Simulation summary

Task: estimate the r²SCAN + T-matrix and Boltzmann transport result for W incorporated on the Ga sublattice in beta-gallium oxide (six-fold coordinated Ga site, charge +2, 1 unpaired spin, without free-carrier scattering, 1e20 cm⁻³, directional average) (remark: this method missed its lab check on dopants that give free carriers; leaves out scattering by the defect's spin or reorientation).
Answer: lattice thermal conductivity κL at 300 K in the mass-only approximation for defect scattering 15.8 W/(m·K)

Task: estimate the HSE06 on r²SCAN geometries result for Co hopping between interstitial positions in hafnium diboride (HfB2) (#191) (remark: not checked against measurements; a hybrid on so coarse a k-mesh is unreliable in a metal).
Answer: activation energy for migration within the (001) plane 1.86 eV

Task: estimate the RPBE on r²SCAN+rVV10 geometries result for the TaN/o-Hf0.5Zr0.5O2/TaN stack in short circuit ((001)-oriented Pca2_1 film, Ta-terminated (111) electrodes) (8 cation planes thick, ordered alloy, rock-salt TaN strained to fit the film, abrupt single-domain model, polarization counted from cubic fluorite, with 1/2 N added for each outermost cation at its top interface, at the bottom electrode) (remark: the same calculation in r2SCAN+rVV10 missed its lab check; an electrode reconstructed; includes any change in the interface's bonding).
Answer: Φn(P away from electrode) − Φn(P toward electrode) -0.70 eV

Task: estimate the HISS result for In on Si's site near the interface of pseudomorphic Si0.75Ge0.25 on Si(001) (3.4 Å into the Si0.75Ge0.25 from interface 1) (remark: one site in one model; shallow levels aren't counted).
Answer: thermodynamically stable charge state for EF at the Si0.75Ge0.25 valence band maximum 0.00 e and q(EF = E_CBM), Si0.75Ge0.25 -1 e

Q: What does HSE06 give for Hf incorporated on the Al sublattice next to C incorporated on the Al sublattice in α-alumina (charge +1, spin 1/2, about C3 symmetry, nucleus: O with 4 Al at 1.84 to 2.00 Å, 3.86 Å from the atom with the most spin, mean of 3 alike) (remark: this charge is never the stable one)?
A: The ¹⁷O principal hyperfine coupling constant (smallest in magnitude) is -5.51 MHz, the ¹⁷O A-tensor eigenvalue of intermediate magnitude is -5.53 MHz, the ¹⁷O A-tensor eigenvalue of largest magnitude is -7.89 MHz and the core-polarization contribution to the ¹⁷O isotropic hyperfine coupling constant is 0.42 MHz.

Q: What does TASK on r²SCAN+rVV10 geometries give for a shorted capacitor of wurtzite Al0.67Sc0.33N (0001) between Mo(110) electrodes (8 cation planes thick, ordered alloy with zigzag chains of the rarer cation, bcc Mo strained to fit the film, abrupt single-domain model, with Pt in place of the metal of the electrode's first plane at its top interface) (remark: not checked against measurements; an electrode reconstructed)?
A: The Δ[(φn,top + φn,bottom)/2] between polarization states (up − down) is -0.37 eV.

Q: What does r²SCAN on HSE06 geometries give for Y incorporated on the Zr sublattice next to Nb incorporated on the Zr sublattice in monoclinic zirconia (#14) (charge -1, spin 1/2, about C1 symmetry, nucleus: O with 3 Zr at 2.16 to 2.27 Å and 1 Nb at 2.17 Å, 2.17 Å from the atom with the most spin)?
A: The ¹⁷O nuclear quadrupole coupling e²Qq/h is -0.91 MHz and the N↑ − N↓ in the atom's Voronoi cell is 0.026 electrons.

Task: estimate the CCSD(T)//ωB97X-D3(BJ) result for the gas-phase dissociation SeMe(OSiMe3) → SeMe + OSiMe3 (remark: not checked against measurements).
Answer: 0 K bond dissociation energy 2.89 eV

Task: estimate the TASK result for oxygen interstitial close to the amorphous Al2O3/amorphous In3GaZn2O8 interface (2.4 Å inside amorphous In3GaZn2O8 from interface 1, 2×Ga + 1×O bonding in charge state +2, 2×Ga + 1×Zn in charge state -2) (remark: one site in one model; the defect moves or rebonds away from this site; not converged with the cell's size; its depth differs with its charge; the same calculation in HSE06 missed its lab check).
Answer: effective correlation energy U (negative for negative-U behavior), charge state -1 -0.49 eV

Task: estimate the r2SCAN result for an O vacancy near the interface of HfO2/SiO2 on Si(001) (model 2) (0.6 Å into the amorphous SiO2 from interface 3, the second interface of SiO2 with HfO2, at a site bonded to 1 Hf + 1 Si, Fermi level at the VBM of Si, against O2 molecules) (remark: one site in one model; not checked against measurements).
Answer: ΔHf (q = +1) 6.18 eV and ΔHf (q = 0) 5.94 eV

Q: What does harmonic transition-state theory on RPBE//rev-vdW-DF2 give for the reaction Al(EtCp)* → Al* + (EtCp)* on Al-terminated NiAl(100) (remark: an adsorbate's ring lies on the surface, and has nearly left its metal; the barrier may be far too high, as the path may not begin at the reactant's lowest pose)?
A: The log10 of the rate constant of the forward reaction in s⁻¹ at 200 °C is 13.0, the log10 of the rate constant of the forward reaction in s⁻¹ at 300 °C is 13.1 and the log10 of the rate constant of the forward reaction in s⁻¹ at 400 °C is 13.1.

Q: What does HSE06 give for Y incorporated on the Zr sublattice next to Y incorporated on the Zr sublattice in ordered Hf0.5Zr0.5O2 (#7) (polar orthorhombic phase, Hf and Zr in alternate (001) planes, charge -1, spin 1/2, about C1 symmetry, nucleus: Y with 8 O at 2.15 to 3.05 Å, part of the defect, 2.4 Å from the atom with the most spin) (remark: this charge is never the stable one)?
A: The N↑ − N↓ in the atom's Voronoi cell is -0.002 electrons and the Nd↑ − Nd↓ in the atom's PAW sphere is -0.003 electrons.

Q: What does DD-RSH-CAM give for Pd on In's site in InAlP2 (P-4m2)?
A: The highest stable charge state is 1 e and the lower limit of the stable charge states is -2 e.

Task: estimate the PBE0-D3(BJ)/SMD//B3LYP-D4 with 12 explicit outer waters result for the reaction of [Hf(HPO4)(H2O)6]²⁺ with H3PO4 in water to give [Hf(H2PO4)2(H2O)6]²⁺ (ligand, in any protonation state: phosphate) (remark: not checked against measurements, and ωB97M-V/SMD's mean absolute error on binding constants is 2.5 log units).
Answer: logarithmic equilibrium constant log K at 25 °C -0.8

Task: estimate the rev-vdW-DF2 result for a 5-layer stack of H-MoTe2 in AbA BcB CaC BcB AbA stacking (sites labeled bottom to top, uppercase for anions and lowercase for cations) (remark: not checked against measurements; sensitive to the choice of valence shells).
Answer: interlayer binding energy Eb per interface 22.84 meV/Å^2

Q: What does r²SCAN + T-matrix and Boltzmann transport give for Na incorporated on the B sublattice in zinc-blende boron phosphide (#216) (q = +1, spin 1/2, with off-center relaxation of Na, defects at 1×10²⁶ m⁻³, phonon-electron scattering omitted) (remark: this method missed its lab check on dopants that give free carriers; leaves out scattering by the defect's spin or reorientation; rough, as its spin state depends on the k-points; rough, as an atom is too loosely held to be harmonic; its structure depends on the supercell's size)?
A: The κL at 200 K is 156 W/(m·K), the κL at 400 K is 103 W/(m·K) and the κL at 600 K is 79.9 W/(m·K).

Task: estimate the rev-vdW-DF2 result for SiH3 adsorbed on Ru/Si-terminated CsCl-type RuSi(110) precovered with 8.2 CH3 per nm² (0.97 nm² surface supercell) (remark: the surface itself rearranges; the layer rearranges into a higher form than its reference, and a lower one may exist).
Answer: nearest-neighbour Si_ads–Ru_surf distance 2.39 angstrom, shortest bond between an Si atom of the adsorbate and an Si atom of the surface 2.90 angstrom, nearest-neighbour H_ads–Ru_surf distance 1.70 angstrom and longest silicon-hydrogen bond length in the adsorbate 1.71 angstrom

Q: What does PBEsol + non-self-consistent spin-orbit coupling on rescaled r²SCAN geometries give for a freestanding 1.7-nm-thick (010)-oriented thin film of hafnium disilicide (HfSi2) (#63) (11-atomic-layer slab, Si-terminated on both sides, unrelaxed spacing of 2.10 Å to the subsurface Hf layer)?
A: The Fermi-level DOS per atom is 0.384 states/(eV atom).

Q: What does ωB97M-V/SMD//B3LYP-D4 with no outer waters give for [Pd(C10H12N2O8)]²⁻(aq) (square planar, singlet, ligand bound by 2 amine N and 2 carboxyl O; ligand, in any protonation state: ethylenediaminetetraacetate)?
A: The E_HOMO is -9.115 eV, the LUMO level (possibly a diffuse orbital) is 0.390 eV, the solvation energy ΔE_solv in implicit solvent is -727.4 kJ/mol and the dipole moment about the center of mass is 11.27 D.

Task: estimate the r2SCAN result for Co substituting for Cu at the Σ5 (310)[001] symmetric tilt grain boundary in θ-CuAl2 (boundary loaded with 2.2 solute atoms per nm²) (remark: may include another fault beside the boundary).
Answer: minimum Co-Al internuclear distance 2.32 angstrom, minimum Co-Cu internuclear distance 2.35 angstrom, net atomic charge of the Co solute from Bader analysis -3.56 e and expansion normal to the boundary relative to the clean boundary -0.06 angstrom

Task: estimate the HSE06 result for Zn on Ga's site in zinc-blende GaSb (F-43m) (in its lowest form at each charge) (remark: not checked against measurements).
Answer: formation energy change ΔE_form at the VBM for defect charge -1 and a -1.5% hydrostatic change in cell volume -11 meV, formation energy change ΔE_form at the VBM for defect charge -1 and a +1.5% hydrostatic change in cell volume 9 meV, strain-induced shift in formation energy under -2% in-plane biaxial strain on (001), q = -1, EF = E_VBM -102 meV, strain-induced shift in formation energy under +2% in-plane biaxial strain on (001), q = -1, EF = E_VBM -130 meV, change in defect formation energy at -1% strain under uniaxial stress along [110], charge state -1, Fermi level at the VBM -65 meV and change in defect formation energy at +1% strain under uniaxial stress along [110], charge state -1, Fermi level at the VBM -30 meV

Task: estimate the HSE06 on r²SCAN geometries result for an In atom (bonded to 6 O; to 5 O without the defect; 3.51 Å from the defect) at interstitial H (charge -1; as H on metal; nearest metals Zn at 1.7 Å, In at 1.9 Å, In at 2.7 Å, In at 3.1 Å and In at 3.2 Å) in amorphous In-Zn oxide (In:Zn = 2:1) (remark: such values missed their lab check, which had only other elements; a learned potential made the glass; usually not the lowest form at this charge).
Answer: C_Q (e²qQ/h) of ¹¹⁵In -208 MHz

Task: estimate the rev-vdW-DF2 result for the reaction CCHCO* → CHC* + CO* on Pt(111).
Answer: breaking C–C bond length in the transition state 2.21 angstrom, absolute value of the transition-state imaginary frequency, frozen slab 485 cm⁻¹, net atomic Bader charges summed over the adsorbate in the transition state -0.27 e and E_ZPE(TS) − E_ZPE(IS) -0.10 eV

Task: estimate the PBEsol on rescaled r²SCAN geometries result for a freestanding 0.48-nm-thick (110)-oriented thin film of zirconium disilicide (ZrSi2) (#63) (8 atomic layers, symmetric Si termination, as-cut d12 = 0.37 Å to the subsurface Si layer) (remark: partly reconstructed from the ideal cut).
Answer: Fermi-level DOS per atom 0.322 states/(eV atom)

Q: What does ωB97M-V/SMD//B3LYP-D4 give for the intermediate in the aqueous cleavage of the Sn-N bond of SnF3-NHSn(OH)3 (a cluster model of the oxidised surface of a nitride of Sn) by F⁻ (3 further explicit waters, etchant at 1 mol/L, a path on which the metal first binds the new group; at this point: with the bond whole and a new group other than water on the metal)?
A: The Wiberg bond index of the Sn–N bond to the leaving group is 0.48, the q_IAO(central Sn) is 2.06 e, the leaving-nitrogen IAO charge is -0.96 e and the Wiberg bond order of the new Sn–O bond is 0.52.

Task: estimate the r²SCAN+rVV10 result for the reaction As-As + HF → As-F + H-As of one molecule with one As-As bond in amorphous As2Se3 (mean over 3 typical bonds) (remark: barely checked against measurements; a learned potential made the glass; probably about 0.2 eV too low, to judge by coupled cluster on molecules; at some sites a higher saddle may lie on the way).
Answer: transition-state energy relative to the gas-phase molecule and pristine glass 1.46 eV and barrier to reaction from the molecule's energetically most favourable state beside the bond 1.73 eV

Task: estimate the r²SCAN-D4//ωB97X-D3(BJ) result for the gas-phase ligand exchange Ru(CH3)Cp(CO)2 + GeH4 → RuHCp(CO)2 + GeH3CH3 (remark: not checked against measurements; part of the path wasn't followed, so the barrier may be higher; a far lower saddle may exist).
Answer: relative enthalpy ΔH of the singlet TS in step 1 of 2 at 298 K (separated reactants as zero) 169.4 kJ/mol

Task: estimate the transition-state theory on RPBE//r²SCAN+rVV10 result for the reaction Al(CH3)2* → AlCH3* + CH3* (decomposition of an adsorbed fragment; the group's CH3 moves to a surface In atom that is three or more bonds from its site, and its Al atom bonds to a surface N atom that is two bonds from its site) at two bonded surface atoms (In-H and N-Al(CH3)2) on otherwise clean InN(10-10) surface (surface cell area 1.61 nm²) (remark: r2SCAN+rVV10 missed its lab check on barriers).
Answer: common logarithm of the rate constant in s⁻¹ for going from an intermediate over the barrier at 400 °C 11.8, common logarithm of the rate constant in s⁻¹ for going from an intermediate over the barrier at 550 °C 11.9 and common logarithm of the rate constant in s⁻¹ for going from an intermediate over the barrier at 700 °C 12.0

Q: What does DD-RSH-CAM give for Cr incorporated on the Al sublattice in ordered Ga0.75Al0.25P (#215) (ordered alloy) (remark: this method missed its lab check on levels)?
A: The no-phonon line energy for electron trapping by the defect in charge state 0 is 1.40 eV, the structural relaxation energy after a defect of charge 0 captures an electron is 0.23 eV, the mean phonon energy of the q → q − 1 electron-capture transition with q = 0 is 35 meV, the HR factor S, lower limit (e⁻ capture, charge state 0) is 6.6, the classical barrier for electron capture by multiphonon emission at a center of charge 0 is 1.50 eV and the emission maximum assuming radiative electron capture by a center of charge 0 is 1.17 eV.

Task: estimate the r2SCAN result for an O atom (bonded to 2 In and 2 Ga; 3.52 Å from the defect) at an O vacancy (charge +2; the missing O was bonded to 4 In; nearest metals In at 2.2 Å, In at 2.4 Å, In at 2.6 Å, Ga at 2.7 Å and In at 2.8 Å) in non-crystalline In–Ga–Zn oxide with [In]:[Ga]:[Zn] = 2:3:1 (remark: such values missed their lab check; a learned potential made the glass; the sign means little, as η is near 1).
Answer: ¹⁷O QCC (C_Q) 2.78 MHz and quadrupolar asymmetry parameter ηQ 0.97

Task: estimate the r2SCAN result for an O atom (bonded to 1 In and 2 Ga; 2.48 Å from the defect) at an O vacancy holding one H (charge -1; as H on metal; the missing O was bonded to 2 In and 1 Ga; nearest metals Ga at 1.5 Å, In at 1.8 Å, In at 2.3 Å, Ga at 3.0 Å and Ga at 3.3 Å) in non-crystalline In-Ga oxide of metal composition In:Ga = 1:1 (remark: such values missed their lab check; a learned potential made the glass; it may ionize in a larger cell; metals trap two of the electrons, and in HSE06 such forms are almost never as stable as charge +1).
Answer: ¹⁷O QCC (C_Q) 3.93 MHz and quadrupolar asymmetry parameter ηQ 0.42

Q: What does r²SCAN+rVV10 give for the band of the bend of OH bonded to Hf (one mode per cell) at the reacting site before the step O-H* + SiH3(NSi2H6) → O-SiH3* + disilazane on hydroxylated m-HfO2(-111) with 2.3 terminal and 2.3 bridging OH groups per nm² (1.3 nm² supercell) (remark: such values missed their lab check in r2SCAN+rVV10)?
A: The harmonic frequency is 693 cm⁻¹.